Calculated properties

HSE06-D3(BJ)//r2SCAN+rVV10 gives an inhibitor layer of 1,2-ethanedithiol (bound by ethanedithiol → C2H5S2* + H*, opening a bond of the surface) on amorphous SiO2 with 4.1 OH per nm² (1.45 nm² cell) (remark: r2SCAN+rVV10 missed its lab check on layers' densities and losses; one patch of a glass that a learned potential made; sensitive to the site; the slab has a lower form; this layer may not form) an areal density at saturation (limit: no sites left, or further molecules bound more than 1.3 eV less strongly than the first) of 3.4 molecules per nm².